Computed values

Calculations on substitutional Sn on the Bi site (site 1 of 2) in BiO$_2$ (space group Pnna) (1-in-16 replacement) with vdW-DF-cx (remark: doubtful: it includes the strain energy of another functional's geometry) yield a substitutional energy of -0.15 eV.

With GGA-PBEsol, we obtain for substitutional Co on the Fe site in Ga$_3$Fe$_2$Mn (space group Cmmm) (1-in-12 replacement) a substitutional energy of 0.00 eV.

With SevenNet-l3i5 (machine-learned potential), we obtain for substitutional Sc on the Zr site in SnCu$_2$Zr (space group P6$_3$/mmc) (1-in-8 replacement) a substitutional energy of -0.39 eV.

With r2SCAN+SOC, we obtain for substitutional Cd on the W site in orthorhombic WP (1-in-16 replacement) a substitutional energy of 2.37 eV.

Calculations on Ag substituting for Cu in Au5CuBi (space group P4/mmm) (1 in 4) with r2SCAN+rVV10 yield a substitutional energy of -0.09 eV.

With r2SCAN+rVV10, we obtain for Cr substituting for Mn in SrMnP (space group P4/nmm) (1 in 8) a substitutional energy of 0.17 eV.

Calculations on substitutional In on the Pd site in PdTe$_5$ (space group P2/m) (1-in-4 replacement) with r2SCAN meta-GGA yield a substitutional energy of 0.39 eV.

With r2SCAN+D3(BJ)-ATM, we obtain for Zn substituting for Al (next to 12 Ti) in Ti8Al3 (space group C2/m) (1 in 9) a substitutional energy of 0.57 eV.

With GGA-PBEsol, we obtain for substitutional Ge on the Mo site (site 1 of 2) in MoN (space group P6$_3$/mmc) (1-in-16 replacement) a substitutional energy of 3.05 eV.

With GGA-PBEsol, we obtain for substitutional Ge on the Bi site (8-fold site) in Bi$_3$Hf$_2$Cu (space group P$\bar{4}$m2) (1-in-12 replacement) a substitutional energy of -0.10 eV.

With DFT-LDA, we obtain for substitutional O on the N site (next to 2 Al and 2 Ga) in Al$_2$GaInN$_4$ (space group Amm2) (1-in-32 replacement) (remark: doubtful: it includes the strain energy of another functional's geometry) a substitutional energy of -0.73 eV.

Calculations on La substituting for Y (site 1 of 2) in YPtAs (space group P63/mmc) (1 in 12) with MS-B86bl (remark: doubtful: it includes the strain energy of another functional's geometry) yield a substitutional energy of -0.19 eV.

Calculations on substitutional Sb on the Se site in ZnSnSeTe (space group Cm) (1-in-9 replacement) with DFT-LDA (remark: doubtful: it includes the strain energy of another functional's geometry) yield a substitutional energy of 1.30 eV.

Calculations on substitutional P on the N site (next to 3 Mg and 3 Mo) in Mo$_2$ZnMgN$_4$ (space group P$\bar{3}$m1) (1-in-16 replacement) with HSE06 hybrid DFT yield a substitutional energy of 3.22 eV.

Calculations on N substituting for O (6-fold site) in tetragonal SrTiO3 (space group I4/mcm) (1 in 24) with r2SCAN+D3(BJ) yield a substitutional energy of 5.58 eV.

Calculations on Ru substituting for Fe in MnFeSi2 (space group P4/mmm) (1 in 8) with GGA-PBEsol yield a substitutional energy of 0.13 eV.

With DFT-LDA, we obtain for substitutional Br on the Te site (site 2 of 2) in Sc$_4$GeTe$_3$ (space group Cmmm) (1-in-12 replacement) (remark: doubtful: it includes the strain energy of another functional's geometry) a substitutional energy of 0.04 eV.

Calculations on substitutional Pb on the Si site in CuYSi (space group P4/nmm) (1-in-8 replacement) with r2SCAN meta-GGA yield a substitutional energy of 0.86 eV.

With DFT-LDA, we obtain for B substituting for Si in Cu2HgSiS2Se2 (space group C2) (1 in 4) (remark: doubtful: it includes the strain energy of another functional's geometry) a substitutional energy of 1.07 eV.

Calculations on substitutional Cs on the Fr site in AgMoFr$_2$Br$_6$ (space group Fm$\bar{3}$m) (1-in-8 replacement) with OFR2 (remark: doubtful: it includes the strain energy of another functional's geometry) yield a substitutional energy of -0.12 eV.

Calculations on substitutional Al on the Cu site in rhombohedral CuLaO$_3$ (1-in-8 replacement) with r2SCAN meta-GGA (remark: doubtful) yield a substitutional energy of -6.07 eV.

With r2SCAN meta-GGA, we obtain for Si substituting for C in MgScZr2C (space group P4/mmm) (1 in 6) a substitutional energy of 2.37 eV.

With PET-OMat-S+D3(BJ) (machine-learned potential), we obtain for substitutional N on the S site (site 4 of 6) in Sn$_4$ZrS$_6$Se$_4$ (space group P3m1) (1-in-18 replacement) a substitutional energy of 2.81 eV.

With rev-vdW-DF2, we obtain for substitutional Sn on the Si site (site 3 of 4) in GeSi$_3$ (space group P$\bar{4}$m2) (1-in-24 replacement) (remark: doubtful: it includes the strain energy of another functional's geometry) a substitutional energy of 0.56 eV.

With SCAN, we obtain for substitutional Sn on the In site (next to 2 As and 2 P) in Ga$_3$InP$_2$As$_2$ (space group Pmm2) (1-in-4 replacement) (remark: doubtful: it includes the strain energy of another functional's geometry) a substitutional energy of 1.47 eV.

With GGA-PBEsol, we obtain for substitutional Pt on the Rh site in BiRhSe (space group P2$_1$3) (1-in-8 replacement) a substitutional energy of 0.21 eV.

Calculations on substitutional Pb on the Ga site in α-GaAgO$_2$ (space group R$\bar{3}$m) (1-in-13 replacement) with HSE06 hybrid DFT (remark: doubtful: it includes the strain energy of another functional's geometry) yield a substitutional energy of 4.52 eV.

With MACE-MPA-0 (machine-learned potential), we obtain for substitutional Au on the Ni site (10-fold site) in Ni$_3$CoGeSi$_3$ (space group Pmm2) (1-in-12 replacement) a substitutional energy of 1.77 eV.

With WC, we obtain for substitutional Zn on the Al site (site 1 of 2) in Al$_4$Ga$_3$P$_7$ (space group Imm2) (1-in-8 replacement) (remark: doubtful: it includes the strain energy of another functional's geometry) a substitutional energy of 1.63 eV.

Calculations on substitutional Cd on the Zn site in ZnScMg$_2$ (space group P4mm) (1-in-8 replacement) with MACE-MPA-0 (machine-learned potential) yield a substitutional energy of 0.20 eV.

Calculations on substitutional Sb on the Ge site in Pt$_3$Ge$_2$Si$_2$ (space group P$\bar{1}$) (1-in-10 replacement) with r2SCAN meta-GGA yield a substitutional energy of 0.41 eV.

Calculations on Bi substituting for C in CuBC4N4 (space group P-43m) (1 in 16) with SevenNet-0 (machine-learned potential) yield a substitutional energy of 3.75 eV.